Simulation summary

Within r2SCAN+rVV10, PdW4Mo3S14 in R3 is found to have a B_0 of 66 GPa.
Within DFT-r2SCAN, B7C2N7 in Cm is found to have a B_0 of 131 GPa.
Fe2GeO5 in Pnma was studied in DFT-PBEsol, where its B_0 equals 125 GPa.
Sc6Nb3C8 in P1 was studied in DFT-r2SCAN, where its B_0 equals 168 GPa.
Within r2SCAN+U, Ba2AgWO6 in I4/m is found to have a B_0 of 118 GPa.
Within DFT-r2SCAN, MgMo3S4 in P1 is found to have a B_0 of 81 GPa.
Within DFT-r2SCAN, Y2GaHf3N3 in Cmcm is found to have a B_0 of 164 GPa.
KGaTe2 in C2/c was studied in r2SCAN+rVV10, where its B_0 equals 19 GPa.
Within DFT-r2SCAN, NbMo2Ga2B4 in Immm is found to have a B_0 of 246 GPa.
Within r2SCAN+U, NaGdZn6Ni12O32 in Cm is found to have a B_0 of 160 GPa.
SrHg3Ti4O12 in Im-3 was studied in DFT-r2SCAN, where its B_0 equals 204 GPa.
Within DFT-r2SCAN, NiCu4Zn in P-6 is found to have a B_0 of 164 GPa.
AgAlSi2As4 in I-4 was studied in DFT-r2SCAN, where its B_0 equals 76 GPa.
Within DFT-r2SCAN, La2ScZrSnSiN in C2/m is found to have a B_0 of 82 GPa.
KCu3Ni3Sc(P2O7)4 in P1 was studied in r2SCAN+U, where its B_0 equals 87 GPa.
W10Ge10Si9 in P-4 was studied in DFT-r2SCAN, where its B_0 equals 192 GPa.